Simulation summary

Ba2Pt2Pd2P3 [No. 119], using the Ca2Pt2Pd2P3 cell parameters by r²SCAN+SOC → mean density of states in a window of roughly ±0.2 eV centred on EF 0.443 states/eV per atom
CaMgTi2O6 [No. 31] by mBJ (remark: doubtful) → electron band mass 1.41 m_0
RuAsTe [No. 4] by TM (remark: doubtful) → electron band mass 2.14 m_0
HfFe5B2 [No. 71] by MS-B86bl (remark: doubtful: it includes the strain energy of another functional's geometry) → ΔHf -0.34 eV atom⁻¹